Simulation summary

BEEF-vdW on rescaled rev-vdW-DF2 geometries run on Cu(111) slab with a single B-for-Cu substitution at 4.1 Å depth (remark: the same calculation in rev-vdW-DF2 missed its lab check on pure metals) finished: substitution energy (B taken from gaseous BH3 minus 3/2 H2, Cu returned to solid Cu) = 1.03 eV
DFT-r2SCAN run on amorphous InGaZnO4, Zn atom (bonded to 4 O; 3.88 Å from the defect) at an O vacancy (charge 0; the missing O was bonded to 1 Ga and 2 Zn; nearest metals Ga at 1.5 Å, Zn at 1.5 Å, Zn at 2.2 Å, Ga at 3.2 Å and Ga at 3.6 Å) (remark: such values missed their lab check; a learned potential made the glass) finished: quadrupole coupling C_Q of ⁶⁷Zn = 32.0 MHz, field-gradient asymmetry η = 0.28
PBEsol ΔSCF on r²SCAN geometries run on alpha-quartz silica, Zn on the Si site (Zn_{Si}), charge -2, atom: Si with 4 O at 1.56 to 1.65 Å, 3.1 Å from the defect (remark: such values missed their lab check; the frozen core may make Si's shifts 10 to 20% too large) finished: core-level Si 2p binding-energy shift (relative to the perfect crystal) = -2.57 eV
scalar-relativistic Hartree-Fock run on isolated neutral V–Fe atom pair, lowest unrestricted SCF solution located (remark: unlike r2SCAN's) finished: net number of unpaired spins (0.5 Å apart) = 3
DFT-r2SCAN run on monoclinic ordered In0.125Al0.875N in #8, B interstitial (B_{i}), alloy with ordered site occupancies finished: distance from the B atom to its nearest neighbour, N (charge +3) = 1.47 Å, distance from the B atom to its nearest neighbour, N (charge +2) = 1.55 Å, distance from the B atom to its nearest neighbour, N (charge +1) = 1.61 Å, distance from the B atom to its nearest neighbour, N (charge 0) = 1.34 Å
DFT-r2SCAN run on Rh in Fm-3m, Li migration by the vacancy mechanism, on Rh's site, paired with a vacancy of Rh finished: Bader charge of Li (at the transition state) = 0.84 e, magnetic moment of Li (at the transition state) = 0.0 μB, relaxation volume (at the transition state) = -5.2 Å³, shortest Li-Rh distance (at the transition state) = 2.36 Å
r²SCAN + T-matrix run on rock-salt magnesium oxide, Gd on the Mg site (Gd_{Mg}), charge state +1 (remark: not checked against measurements; the defect's scattering is probably a little low; a weak resonance can come from the cell's size) finished: resonant phonon-scattering frequency = 3.9 THz
DD-r²SCAN run on m-hafnium oxide, Lu on the Hf site (Lu_{Hf}), net spin moment: 1 μB for charge 0, 0 μB for charge -1 (remark: the same atoms are lower as another defect; such values missed their lab check) finished: vertical emission energy if radiative (electron capture at charge 0) = 4.26 eV
r²SCAN-D4//ωB97X-D3(BJ) run on gas-phase dissociative ionization e⁻ + AlCl2(OtBu) → AlCl(OtBu)⁺ (rearranged) + Cl + 2 e⁻ (remark: not checked against measurements) finished: thermochemical threshold energy at 0 K = 11.95 eV
rev-vdW-DF2 run on Al(CH3CH(CH2)CH3)(Me-amd) adsorbed on Al/Rh-terminated RhAl(110), Me-amd: N,N'-dimethylacetamidinate finished: longest C-N bond length within the adsorbate = 1.47 Å
PBE0-D3(BJ)/SMD//B3LYP-D4 run on splitting of Si(OSiH3)(OH)2–CH3 (a cluster mimicking low-k organosilica) at the Si–C bond by HF under aqueous conditions, 1 M etchant, 3 more waters treated explicitly, associative channel, distinct from the lowest-lying path found (remark: this method missed its lab check) finished: Gibbs energy barrier at 25 °C (largest rise from the reactants or any minimum reached first) = 162.9 kJ/mol
optB88-vdW//rev-vdW-DF2 run on atomic H adsorbed on Si-terminated tetragonal MoSi2(112) precovered with 12.1 Si per nm², 1.24 nm² cell (remark: the same calculation in rev-vdW-DF2 missed its lab check on clean surfaces; the surface itself rearranges; the layer rearranges into a lower form than its reference) finished: formation energy (against H2(g)) = -0.61 eV, change in adsorption energy from the clean surface (positive if weaker) = -0.07 eV
B3LYP-D4/C-PCM run on the intermediate in the aqueous cleavage of the Al-N bond of Al(OH)2(H2O)-NHAl(OH)2(H2O) (a cluster model of AlN) by HO2⁻ (keeping its O-O bond), 3 further explicit waters, etchant at 1 mol/L, a path on which the metal first binds the new group; at this point: with the bond whole and a new group other than water on the metal finished: Al-N distance (bond to the leaving group) = 1.900 Å
r²SCAN+rVV10 run on one nickel atom on an unsupported, defect-free monolayer of GaSe, where the atom settles on the sheet finished: Bader charge of Ni = 0.04 e, Hirshfeld moment of Ni = 0.00 μB, net spin moment = 0 μB, shortest Ni-Se distance = 2.34 Å, shortest Ni-Ga distance = 2.36 Å
r²SCAN+rVV10 run on α-PbO2-type TiO2 with 1 Mg for Ti and 1 O vacancy in 8 formula units, lowest arrangement found, stress-free (remark: this method missed its lab check; these methods wrongly put other TiO2 phases below rutile; the α-PbO2-type cell's phonons weren't tested) finished: energy relative to the rutile phase = 5.6 meV per formula unit
ωB97M-V/SMD//B3LYP-D4 with 12 explicit outer waters and a learned potential's vibrations run on aqueous conversion of [Cu(C2H3N3)(H2O)2]⁺ (T-shaped, singlet, ligand bound by 1 ring N, protonated at ring N) to [Cu(C2H3N3)(H2O)3]⁺ (tetrahedral, singlet, ligand bound by 1 ring N, protonated at ring N), balanced by liquid water; ligand, in any protonation state: 1,2,3-triazole (remark: not checked against measurements; unsure by about 10 kJ/mol) finished: standard Gibbs energy change at 25 °C = 5.0 kJ/mol
r²SCAN+rVV10 run on non-polar orthorhombic HfO2 (space group Pbcn) doped with 9.38 cat.% Ce, fully relaxed Hf29Ce3O64 supercell, one special quasi-random structure (remark: not checked against measurements) finished: energy relative to the polar Pca21 phase = 60.8 meV per formula unit
PBE0-D3(BJ)/SMD//B3LYP-D4 run on aqueous-phase Sc–O bond scission by HF + H3O⁺ in the Sc2O3 model cluster Sc(OH)F(H2O)-OSc(OH)2(H2O), with 3 extra waters treated explicitly, 1 mol L⁻¹ preassembled etchant, metal first coordinates the incoming group (remark: this method missed its lab check; includes the metal's uptake of water; the metal may hold too few waters; forms with a further bridge, which can be much lower, were left out) finished: Gibbs energy of the reactant complex relative to the separated reactants (25 °C) = -131.1 kJ/mol, Gibbs energy of the first transition state relative to the separated reactants (Sc-F forms, 25 °C) = -122.2 kJ/mol, Gibbs energy of the intermediate relative to the separated reactants (with the bond whole and a new group other than water on the metal, 25 °C) = -169.7 kJ/mol, Gibbs energy of the second transition state relative to the separated reactants (Sc-O breaks, 25 °C) = -127.4 kJ/mol, Gibbs energy of the product complex relative to the separated reactants (25 °C) = -152.0 kJ/mol
r²SCAN+rVV10 run on monoclinic (P21/c) ZrO2 with La on 6.25% of the cation sites and Nb on 6.25% of the cation sites, stress-free, one quasi-random Zr28La2Nb2O64 cell finished: mean static permittivity (at fixed strain) = 21.8, lowest principal static permittivity (at fixed strain) = 17.3, middle principal static permittivity (at fixed strain) = 23.3, highest principal static permittivity (at fixed strain) = 24.8
scalar-relativistic r²SCAN run on isolated neutral Na–Sr atom pair, lowest unrestricted SCF solution located finished: expectation value of S² (0.5 Å apart) = 0.75, expectation value of S² (0.6 Å apart) = 0.76, expectation value of S² (0.7 Å apart) = 3.75, expectation value of S² (0.8 Å apart) = 3.75, expectation value of S² (0.9 Å apart) = 0.83, expectation value of S² (1 Å apart) = 0.83
HSE06 + a hydrogenic model with r²SCAN's band mass run on alpha-gallium oxide, F on the O site (F_{O}) (remark: the host's gap may be too narrow; this method missed its lab check) finished: transition level above valence band (+1/0) = 4.62 eV, transition level below conduction band (+1/0) = 0.02 eV
RPBE//rev-vdW-DF2 run on Mo(C6H6)2 adsorbed on Mo(110) precovered with 1.1 C6H6 per nm², 1.75 nm² cell (remark: the same calculation in rev-vdW-DF2 missed its lab check on clean surfaces) finished: adsorption energy (negative if bound) = 0.21 eV, change in adsorption energy from the clean surface (positive if weaker) = 0.38 eV
DFT-PBEsol run on diffusion of the Co vacancy along the coincidence interface of B20 CoSi(001) with N-terminated TiN(111), 6:15 surface unit cells, twist angle 0°, in-plane strain in TiN of 1.5% and -2.4% (remark: the same calculation in r2SCAN missed its lab check; an idealized interface; not relaxed in its magnetic state; the saddle's electronic state is unsure; the interface was relaxed in a higher electronic state) finished: migration barrier in the easiest direction minus the bulk's = -1.27 eV, migration barrier in the easiest direction minus the bulk's, plus the segregation energy = -2.09 eV
DFT-HSE06 run on adatom of H on free-standing monolayer MoS2 (2H) under 4% biaxial tension (remark: a shallow level, mostly set by the cell's size; depends on the cell's size; such values missed their lab check) finished: transition level above valence band (+1/0) = 0.78 eV, transition level below conduction band (+1/0) = 0.50 eV, transition level relative to the vacuum level (+1/0) = -5.37 eV
HSE06 ΔSCF run on amorphous In2O3 capped with amorphous HfO2, In atom (bonded to 5 O at 2.07 to 2.18 Å; 1.4 Å into the amorphous In2O3 from the interface) in a stack (remark: atoms' shifts narrowly missed their lab check; one small model of the interface) finished: core-level In 3d binding-energy shift (relative to the mean line inside the amorphous In2O3) = -0.11 eV
r²SCAN+rVV10 run on romarchite (tin monoxide), Zn on the Sn site (Zn_{Sn}) finished: Bader charge of the Zn atom (defect charge 0) = 1.24 e
r²SCAN+rVV10 run on Pca2₁ Hf0.5Zr0.5O2 with 3.12% Ca on cation sites, compensated by vacancies on 1.56% of O sites, (001)-oriented film at +3% biaxial strain, single Zr16Hf15CaO63 special quasirandom structure finished: density = 7.655 g/cm³, effective polar phonon frequency = 269 cm-1
HSE06-D3(BJ)//r²SCAN+rVV10 run on Si0.5Ge0.5(100)-(2×1), with one H on each dimer atom, etch step H(g) → H (on its neighbour Si), with the surface's Si-Si parted (the first reaction of H• near the Ge-Si dimer bond of (*Ge)2(*SiH)GeH), 1.22 nm² cell (remark: not checked against measurements; one random arrangement of the alloy) finished: reaction energy (from the separated reactants to the product) = -0.96 eV
RPBE on r²SCAN geometries run on cubic tantalum carbide in #225, Co on the C site (Co_{C}) (remark: not checked against measurements) finished: solution energy (against bulk Co and diamond) = 2.92 eV
r²SCAN with spin–orbit coupling + Boltzmann transport with a constant relaxation time run on orthorhombic Cu1 Mg4 Y1 in #65, r²SCAN meta-GGA geometry, axes labelled b, a, c from longest to shortest (remark: the same calculation in r2SCAN missed its lab check on Hall coefficients for a constant mean free path; a component's sign depends on the scattering that is assumed; so anisotropic that a polycrystal's value can lie far from the mean) finished: ordinary weak-field Hall coefficient at 295 K (negative if electron-like) (field along a) = -0.338 ×10⁻¹⁰ m³/C, ordinary weak-field Hall coefficient at 295 K (negative if electron-like) (field along b) = 0.273 ×10⁻¹⁰ m³/C, ordinary weak-field Hall coefficient at 295 K (negative if electron-like) (field along c) = -0.595 ×10⁻¹⁰ m³/C, ordinary weak-field Hall coefficient at 295 K (negative if electron-like) (averaged over directions) = -0.220 ×10⁻¹⁰ m³/C
DFT-r2SCAN run on fcc Ir Σ5 (210)[001] symmetric tilt grain boundary with P segregant, substituted for Ir, areal solute concentration 6.05 atoms/nm² (remark: the solute changed the boundary's structure) finished: shortest P-Ir distance = 2.30 Å, Bader charge of the P solute = 0.24 e, expansion normal to the boundary, relative to the clean one = -0.32 Å
LAK on r²SCAN geometries run on hexagonal ZnO (P63mc) with Ti substituting for 6.25% of the Zn atoms (2.6×10²¹ cm⁻³), periodic charge-neutral doping, pristine r2SCAN lattice constants, SOC not included (remark: the same calculation in HSE06 missed its lab check; the band is ill-defined, so it's taken as rigid; dopant states pin the Fermi level, so the carrier count is an estimate) finished: Fermi level above the valence band edge = 3.140 eV, rise of the absorption edge = 1.882 eV